DD-PBE0 predicts that H_i in a-In-Hf-O (In:Hf = 5:1) (mean over samples) (remark: a learned potential made the glass; not checked against measurements) has a (+1/-1) transition level below the conduction band minimum (most stable site for each charge state, hydride only for charge -1) of -0.68 eV.
RPBE on r2SCAN geometries gives one impact of a neutral 25 eV Kr atom on clean Si(100)-p(2×2) asymmetric-dimer surface after addition of 10.2 Cl/nm² (incident along the normal, on a line that passes 1.55 Å from Cl 0.7 Å below the top and 1.81 Å from Cl 1.9 Å below the top, slab at 0 K) (remark: not checked against measurements; one trajectory, not a mean) an energy of the relaxed post-impact slab and all outgoing species at rest, relative to the initial slab plus the isolated projectile of 3.17 eV.
rev-vdW-DF2 on r2SCAN+rVV10 geometries predicts that the reaction Si-O + H2 → Si-H + H-O of one molecule with one Si-O bond in Zn2SiO4 (amorphous) (lowest found in a search over such bonds) (remark: barely checked against measurements; a learned potential made the glass; probably about 0.2 eV too low, to judge by coupled cluster on molecules; the search is unsure in glasses with a metal; reducing the cations instead may be far more favourable; a higher saddle may lie on the way) has an energy of the activated complex relative to the free gas and the bare glass of 1.07 eV.
r2SCAN-D4/SMD//B3LYP-D4 predicts that H2O2-mediated oxidation of the silicon model compound Si(SiH3)3–H at the Si–H bond in aqueous solution (6 further explicit waters, etchant at 1 mol/L, one-step oxidation) (remark: this method missed its lab check; the change with temperature is unreliable) has a common logarithm of the transition-state theory (TST) rate per bond per second in 1 molar etchant at 80 °C of -3.9.
RPBE on r2SCAN geometries predicts that the recoil ejection of SiCl from the surface of Si0.5Ge0.5(100)-(2×1) with one H on each dimer atom, then H replaced by Cl at 3.3 per nm² (kick along the outward normal to the group SiCl as a whole, which has 2 Si-Si and 1 Si-Ge bonds to the surface and whose Si lies 2.00 Å below the highest atom, 1.22 nm² cell at 0 K) (remark: not checked against measurements) has an energy to remove a neutral SiCl fragment to infinity without any relaxation of 5.44 eV.
ωB97X-D3(BJ) gives the gas-phase ligand exchange HfHI3 + BH3 → HfH2I2 + BH2I a reacting Hf-I bond length in reactant 1 of 2.64 angstrom, a Mayer bond index for the Hf-I bond that reacts in the first reactant of 1.23, a Hirshfeld atomic charge on hafnium in reactant 1 of 0.46 e, a B–H bond length (reacting bond, second reactant) of 1.20 angstrom, a Mayer's bond order for the reacting boron-hydrogen bond in the second-listed reactant of 0.98 and a Hirshfeld atomic charge q(B) in the second reactant of 0.18 e.
ωB97X-D3(BJ) gives the ligand redistribution SiH2I2(g) + Al(CH3)2Cl(g) → SiHClI2(g) + AlH(CH3)2(g) an entropy of reaction at 298 K and 1 bar of 4.2 J/(mol K) and a ΔZPE_rxn of -4.9 kJ mol⁻¹.
r2SCAN+rVV10//rev-vdW-DF2 predicts that RuO4 on H-precovered Ru(10-15) (14.8 H/nm²) (1.35 nm² cell) (remark: the same calculation in rev-vdW-DF2 missed its lab check on clean surfaces; the layer rearranges into a higher form than its reference, and a lower one may exist; it may split as it lands; the layer has a lower arrangement that the search missed) has an adsorption energy relative to that on the clean surface (positive = destabilized) of 1.96 eV.